Calculated properties

r2SCAN+rVV10 run on orthorhombic Bi₂O₃ in Pnma finished: enthalpy of formation = -1.30 eV/atom [measured: Bi2O3 (P21/c): formation enthalpy = -577 kJ/mol, or -1.196 eV/atom (298 K)]
r2SCAN+rVV10 run on Bi2AlO5 in P4/mmm finished: calculated band gap Eg = 0.00 eV